First-principles data

Formula	Symmetry	Case	Functional	Remark	Result
amorphous SiO2 with a monoclinic HfO2(001) overlayer	-	O atom (bonded to 2 Hf at 1.89 to 2.01 Å with an angle of 116°; 2.7 Å from the defect's centre; 0.3 Å into the monoclinic HfO2 from the interface) at interstitial H (charge -1; 0.4 Å into the monoclinic HfO2 from the interface) in a stack	r2SCAN ΔSCF on HSE06 geometries	atoms' shifts narrowly missed their lab check; one small model of the interface	ΔEB(O 1s) relative to the average inside defect-free monoclinic HfO2 -1.20 eV
BN	F-43m, no. 216	beryllium substituting for boron paired with carbon substituting for nitrogen, charge -1, spin 1/2, about C3v symmetry, nucleus: C with 3 B at 1.55 Å and 1 Be at 1.82 Å, part of the defect and with the most spin	HSE06	-	¹³C isotropic hyperfine parameter a_iso 39.7 MHz; ¹³C anisotropic hyperfine parameter b (A∥ = a + 2b) 62.3 MHz; N↑ − N↓ in the atom's Voronoi cell 0.562 electrons; net s-electron spin within the atom's projector augmented-wave sphere 0.017 electrons; p-orbital spin population in the atom's PAW sphere 0.347 electrons
clean InP(110) surface	-	surface In atom (bonded to 3 P, and to S of the adsorbate; 0.2 Å below the adsorbate-free surface's top heavy atom) beside the adsorbed product of the step H2S → SH* + H* (H2S dissociates at a bond to H), coverage 0.68 per nm²	PBEsol ΔSCF on r2SCAN+rVV10 geometries	its lab check passed, but had no case like this; the product may have lower forms	In 3d5/2 binding energy shift relative to the substrate peak -0.11 eV
fluorinated α-Al2O3(0001) slab with a terminal F density of 5.1 nm⁻² and a bridging F density of 5.1 nm⁻²	-	etch step *AlF2 + *O + HF(g) + HF(g) → *AlF2-F + *O-H + HF(g) (HF splitting its H-F bond over AlF2 and O, with a second HF as the proton's relay), 1.37 nm² cell	rev-vdW-DF2//r2SCAN+rVV10	not checked against measurements; a barrierless path may exist; a higher saddle may lie on the way; the molecule first splits at other atoms; the saddle covers only a later part of the step	ΔE‡ relative to the adsorbed reactants 0.65 eV; transition-state energy minus the sum of the isolated reactant energies -0.76 eV